Computed values

Calculations on Zr₃Ti₂Cu₃ in Immm, no. 71 with r2SCAN meta-GGA yield an elastic stiffness C44 of 17.5 GPa, an elastic stiffness C55 of 39.6 GPa and an elastic stiffness C66 of 37.1 GPa.
With r2SCAN meta-GGA, we obtain for K₂CeCu₂S₄ in C2/m, no. 12 an abs(CQ) for Cu of 5.92 MHz and a Cu NQR frequency ν_NQR (highest line) of 3.33 MHz.
Calculations on Tl₃NpSb₃Se₈ in R-3m, no. 166 with r2SCAN+rVV10 yield an effective mass of conduction electrons within the a–b plane of 0.21 m0 and an effective mass of electrons along the crystallographic c axis of 0.17 m0.
With r2SCAN meta-GGA, we obtain for KScTe₂O₈ in C2/c, no. 15 a Vzz at the K nucleus of -0.73 ×10²¹ V/m², a (Vxx − Vyy)/Vzz at the K site of 0.19, an abs(CQ) for K of 1.06 MHz, a K NQR frequency ν_NQR (highest line) of 0.532 MHz, a Vzz at the Sc nucleus of -1.86 ×10²¹ V/m² and a (Vxx − Vyy)/Vzz at the Sc site of 0.11.
Calculations on YRhAu2 in I-4m2 with r2SCAN meta-GGA yield a calculated band gap Eg of 0.00 eV.
Calculations on MgHfB₄ in P6/mmm, no. 191 with r2SCAN meta-GGA yield a hafnium 5d density of states at the Fermi energy per eV per hafnium atom of 0.27 and a boron 2p density of states at the Fermi energy per eV per boron atom of 0.082.
Calculations on NiTiF₆ in R-3, no. 148 with r2SCAN+U yield a Ni 3d PDOS per atom integrated over occupied states of 8.1, a DOS-weighted average of E − E_VBM over occupied Ni 3d states of -1.37 eV, a Ti 3d PDOS per atom integrated over occupied states of 1.7, a DOS-weighted average of E − E_VBM over occupied Ti 3d states of -3.88 eV, a F 2p PDOS per atom integrated over occupied states of 5.6 and a DOS-weighted average of E − E_VBM over occupied F 2p states of -2.82 eV.
With r2SCAN meta-GGA, we obtain for Ni₂RhTe₄ in P-1, no. 2 an unscreened plasma frequency of 2.98 eV, an rms Fermi velocity ⟨v_F²⟩^(1/2) of 4.07 ×10⁵ m/s, a resistivity–mean free path product (ρλ) of 24.0 ×10⁻¹⁶ Ω m², a lowest Drude plasma frequency of 2.49 eV, a ħω_p (max) of 3.42 eV and a product of resistivity and electron mean free path along the most favourable axis of 19.1 ×10⁻¹⁶ Ω m².
With r2SCAN meta-GGA, we obtain for Sr2Ca5Sn3N2 in Cmmm a real dielectric function ε1(633 nm) of 9.3 and an ε2 at 633 nm of 8.6.
Calculations on Pt3Ag2 in Cm with r2SCAN meta-GGA yield a platinum 5d density of states at the Fermi energy per eV per platinum atom of 1.19 and a silver 4d density of states at the Fermi energy per eV per silver atom of 0.10.
Calculations on ZrAg₃ in Pmmn, no. 59 with r2SCAN meta-GGA yield an interband ε2 at 0.5 eV of 48, an interband ε2 at 0.75 eV of 37, an interband ε2 at 1 eV of 31, an interband ε2 at 1.25 eV of 21, an interband ε2 at 1.5 eV of 22 and an interband ε2 at 2 eV of 19.
Calculations on BaMgIn₁₁ in C2/m, no. 12 with r2SCAN meta-GGA yield a formation energy from the elements of -0.17 eV atom⁻¹.